First-principles data

When a Ga-on-Zn substitution (Ga$_{Zn}$) in tetragonal ZnWNb$_6$ (space group I4/mmm, #139) (1 in every 4 substituted) is calculated with r2SCAN, the substitutional energy is -0.67 eV.

We ran r2SCAN+SOC on a Se-on-As substitution (Se$_{As}$) in monoclinic In$_6$P$_5$As (space group Pm, #6) (1 in every 4 substituted) (remark: doubtful: it includes the strain energy of another functional's geometry) and found that its substitutional energy is 0.12 eV.

We ran vdW-DF3-opt1 on a Br-on-S substitution (Br$_{S}$) in tetragonal HgCd$_2$MgS$_4$ (space group I$\bar{4}$2m, #121) (1 in every 16 substituted) (remark: doubtful: it includes the strain energy of another functional's geometry) and found that its substitutional energy is 0.42 eV.

We ran PBEsol on a Na-on-Cu substitution (Na$_{Cu}$) (site 2 of 2) in kesterite-type ZnCu$_2$GeTe$_4$ (1 in every 8 substituted) and found that its substitutional energy is -0.57 eV.

We ran PBEsol on Au substituting for Zn (site 4 of 5) in Sr2PtZn7 (space group C222) (1 in 21) (remark: doubtful) and found that its substitutional energy is -0.81 eV.

When a Si-on-C substitution (Si$_{C}$) (next to 3 Hf and 3 Zr) in rhombohedral ZrHf$_3$C$_2$N$_2$ (space group R3m, #160) (1 in every 8 substituted) is calculated with GAM, the substitutional energy is 2.49 eV.

When a Fe-on-Rh substitution (Fe$_{Rh}$) in tetragonal Cu$_3$RhMg$_4$ (space group P4/mmm, #123) (1 in every 4 substituted) is calculated with PBEsol, the substitutional energy is 2.00 eV.

When Mo substituting for V in MgV2Ga4 (space group I4/mmm) (1 in 8) is calculated with r2SCAN (remark: doubtful: the cells may be in different spin or electronic states, so their differences needn't come from the stated change), the substitutional energy is -1.14 eV.

When a Se-on-P substitution (Se$_{P}$) in orthorhombic AuK$_2$P (space group Cmcm, #63) (1 in every 8 substituted) is calculated with PBEsol (remark: doubtful), the substitutional energy is -0.26 eV.

When Hf substituting for W in WRuB4 (space group P-6m2) (1 in 4) is calculated with PET-MAD-S 1.6 (machine-learned potential), the substitutional energy is 0.73 eV.

We ran LDA on Zn substituting for Cd in CdB2GeO6 (space group R-3) (1 in 4) (remark: doubtful: it includes the strain energy of another functional's geometry) and found that its substitutional energy is -0.26 eV.

We ran vdW-DF3-opt1 on a Si-on-Al substitution (Si$_{Al}$) (next to 4 As) in trigonal Al$_4$Ga$_2$N$_3$As$_3$ (space group P3m1, #156) (1 in every 12 substituted) (remark: doubtful: it includes the strain energy of another functional's geometry) and found that its substitutional energy is 0.90 eV.

When Na substituting for Rb in α-RbN3 (space group I4/mcm) (1 in 8) is calculated with LDA (remark: doubtful: it includes the strain energy of another functional's geometry), the substitutional energy is 0.59 eV.

When a Cd-on-Ag substitution (Cd$_{Ag}$) (8-fold site) in weberite-type AlZnAg$_2$F$_7$ (1 in every 8 substituted) is calculated with vdW-DF-C09 (remark: doubtful: it includes the strain energy of another functional's geometry), the substitutional energy is -0.67 eV.

We ran PBEsol on Se substituting for As (4-fold site) in CdAs4 (space group P21/c) (1 in 24) and found that its substitutional energy is 0.07 eV.

We ran PBEsol on a La-on-Sr substitution (La$_{Sr}$) in orthorhombic Al$_3$GaPt$_4$Sr$_2$ (space group C222, #21) (1 in every 6 substituted) and found that its substitutional energy is -0.56 eV.

We ran BEEF-vdW on a Fe-on-Ni substitution (Fe$_{Ni}$) in tetragonal Cu$_2$NiPt (space group I4/mmm, #139) (1 in every 8 substituted) (remark: doubtful: it includes the strain energy of another functional's geometry) and found that its substitutional energy is -0.19 eV.

When S substituting for Te (3-fold site) in BaScAuTe3 (space group Cmcm) (1 in 18) is calculated with MACE-MPA-0 (machine-learned potential), the substitutional energy is -0.49 eV.

We ran optB88-vdW on a Ge-on-Tl substitution (Ge$_{Tl}$) (4-fold site) in TlSe-type thallium monosulfide (1 in every 16 substituted) (remark: doubtful: it includes the strain energy of another functional's geometry) and found that its substitutional energy is -0.46 eV.

When a Rh-on-Ti substitution (Rh$_{Ti}$) in titania-II (1 in every 8 substituted) is calculated with r2SCAN, the substitutional energy is 7.89 eV.

We ran LDA on a Sb-on-Te substitution (Sb$_{Te}$) (next to 1 Nb and 2 W) in orthorhombic MoW$_2$NbTe$_8$ (space group Pmm2, #25) (1 in every 16 substituted) and found that its substitutional energy is 1.05 eV.

When a Ta-on-Hf substitution (Ta$_{Hf}$) in hexagonal hafnium diboride (1 in every 8 substituted) is calculated with MS-PBEl (remark: doubtful: it includes the strain energy of another functional's geometry), the substitutional energy is 1.11 eV.

When Hf substituting for Ti in Zr2Ti3Ir (space group R-3m) (1 in 12) is calculated with PBEsol, the substitutional energy is 0.31 eV.

When an In-on-Sn substitution (In$_{Sn}$) in monoclinic SnGe$_5$ (space group Cm, #8) (1 in every 6 substituted) is calculated with r2SCAN+D3(BJ) (remark: doubtful: it includes the strain energy of another functional's geometry), the substitutional energy is 0.10 eV.